DFT results

* PbPo in Fm-3m: DFT-r2SCAN shear modulus G 24 GPa, Young's modulus 60 GPa
* NaHf3N4 in #65, (021) slab: the study of adsorption in HSE06 (starting from r2SCAN's structures) E_ads(H) from HSE06 -0.28 eV, E_ads(S) from HSE06 -1.20 eV, difference in adsorption energies (H minus S) at the HSE06 level 0.92 eV
* CdBe2Se3 in #43, Cu_Cd: r2SCAN, against HSE06's band edges acceptor CTL w.r.t. VBM 1.34 eV, deepest defect level measured from the nearest band edge 1.34 eV
* CdBe4Te5 in #119, (100) slab: r2SCAN+rVV10 surface energy γ 0.49 J m⁻²
* LaAu7Al5 in #44: DFT-r2SCAN D_calc 11.79 g/cm³, signed distance to the hull of all other phases (positive above) 43 meV/atom, cohesive energy Ec 4.05 eV atom⁻¹, electronic density of states at the Fermi level N(EF) 0.26 per eV per atom
* ScInN2 in Pmc21: derived from a search for surface states (r2SCAN) (remark: may differ on a face or cut of like energy) surface-to-bulk band gap ratio (semilocal DFT) 71 %
* MgZr2N in #166: DFT-r2SCAN shear modulus G 42 GPa, Young's modulus 109 GPa
* Cu3GeSe4 in #121: DFT-r2SCAN volume per atom 21.1 Å³/atom
* rhodium diselenide (RhSe2) in #62, (101) slab: RPBE energy of carbon adsorption with the revised Perdew–Burke–Ernzerhof (RPBE) functional 3.43 eV
* A15 Mo3Ga, (221) slab: DFT-r2SCAN surface energy γ 3.04 J m⁻²
* In8BiAs7 in F-43m: r2SCAN+rVV10 B0 56 GPa
* Ti4TaGe3 in #140: DFT-r2SCAN shear modulus G 73 GPa, Young's modulus 189 GPa
* Cu2SnSe2S in Cmc21, (100) surface: HSE06, as a correction to r2SCAN+rVV10 ionization energy of the lowest-energy surface (HSE06) 5.26 eV, EA (HSE06) 4.57 eV
* NaCu7In8Te16 in #82: HSEsol computed VBM–CBM gap 1.10 eV
* Y3N2 in #12, (010) slab: r2SCAN+rVV10 surface energy γ 1.61 J m⁻²
* diamond-cubic Ge in Fd-3m, (100) surface: r2SCAN+rVV10 valence band maximum below the vacuum level 4.86 eV; vs measured: Ge (Fd-3m): ionisation energy = 4.8 eV (photoelectric threshold)